DFT results

Formula; Space group; Case; Functional; Remark; Energy of formation [eV]
HfO2; Pca21; neutral H interstitial, 24-atom cell, Hf-rich; r2SCAN meta-GGA; -; 3.23
GeSi7; P3m1; neutral Si self-interstitial, 32-atom simulation cell, Si-rich chemical potentials; PET-OMAD-S (machine-learned potential); -; 2.67
CuAu-ordered copper indium diselenide; -; neutral Se vacancy defect, 32 atoms per supercell, pure elements as reference; r2SCAN meta-GGA; -; 2.25
Ba2GeSi; Amm2; neutral Ge antisite on the Si site, 28 atoms per supercell, pure elements as reference; DFT (PBE); doubtful: it includes the strain energy of another functional's geometry; -0.31
WMoSe2Te2; P3m1; neutral Te antisite on the W site, 24 atoms per supercell, pure elements as reference; DFT (PBE); doubtful: it includes the strain energy of another functional's geometry; 3.98
Si3P4; I-43d; neutral P vacancy defect, 28-atom simulation cell, Si-rich chemical potentials; DFT (PBE); -; 1.88
Hf2GeSiO8; I-4; neutral Hf vacancy (site 2 of 2), 24-atom cell, from the pure elements; DFT-LDA; doubtful: it includes the strain energy of another functional's geometry; 18.63
GST124 (GeSb2Te4); R3m; neutral Ge vacancy defect, 28 atoms per supercell, pure elements as reference; PET-OMat-S (machine-learned potential); doubtful: it includes the strain energy of another functional's geometry; 0.71
Ti4IrNi3Si4; Pm; neutral Ni vacancy defect (site 1 of 3), 24 atoms per supercell, pure elements as reference; DFT (PBEsol); -; 2.59
HfMoN2; P-6m2; neutral N vacancy defect (next to 3 Hf and 2 Mo), 32 atoms per supercell, pure elements as reference; SCAN; doubtful: it includes the strain energy of another functional's geometry; 2.10
NbW2MoS8; Pmm2; neutral S vacancy defect (site 4 of 4), 24 atoms per supercell, pure elements as reference; r2SCAN+rVV10; doubtful: it includes the strain energy of another functional's geometry; 3.60
Mo2S3Se; P-3m1; neutral Se antisite on the S site (site 2 of 3), 36 atoms per supercell, pure elements as reference; PBE+D3(BJ); -; 0.49
Ga5PAs4; Cm; neutral As antisite on the Ga site (site 4 of 5), 30 atoms per supercell, pure elements as reference; SevenNet-l3i5 (machine-learned potential); -; 1.16
ilmenite-type lithium tantalate; R-3; neutral O self-interstitial, 40 atoms per supercell, pure elements as reference; SevenNet-l3i5 (machine-learned potential); -; 1.56
CuPt-type InGaAs2; -; neutral As antisite on the In site, 28 atoms per supercell, pure elements as reference; PBE+D3; doubtful: it includes the strain energy of another functional's geometry; 1.19
Zn3S2Se; P21; neutral S vacancy (site 2 of 2), 24-atom cell, from the pure elements; r2SCAN meta-GGA; -; 4.01